Computed values

Calculations on a sheet of GeBrI with DFT-PBE yield a computed minimum direct band gap of 2.747 eV.
In the lab, SnO2 (P42/mnm) shows a band gap of 3.5 eV (n-type electrode). With DFT (r2SCAN), we obtain for fluorite-type SnO2 (space group #225) a computed energy band gap of 0.74 eV.
With MACE-MPA-0 (machine-learned potential), we obtain for skutterudite RhSb3 ((001) in-plane biaxial strain of +2.4%, no out-of-plane cell relaxation) a strain-induced change in total energy of 19.87 meV per atom and a half-trace of the in-plane stress tensor (compression negative) of 4.784 GPa.
Calculations on TiNiSi4 (space group #22) (at 5 GPa) with PET-OMat-S (machine-learned potential) yield a volume of 12.9 Å³ per atom.
Calculations on ε-Fe2N-type W2C (under biaxial strain of -1.5% in the (0001) plane) with PET-OMAD-S (machine-learned potential) yield a volume of 12.2 Å³ per atom.
With MACE-MPA-0 (machine-learned potential), we obtain for CuZn7O8 (space group #38) a lowest zone-center optical phonon frequency (negative if imaginary) of 69.98 cm^-1.
With hybrid DFT (HSE06), we obtain for a sheet of Bi2Te3 a computed energy band gap of 1.56 eV.
Calculations on MnP-type WP (-0.5% strain applied along the [100] axis) with DFT-PBE yield a D(E) averaged from about 0.2 eV below to about 0.2 eV above E_F of 0.413 states/eV per atom, a strain-induced change in total energy of 0.265 meV per atom and a stress along the uniaxial loading direction (positive for tension) of -1.206 GPa.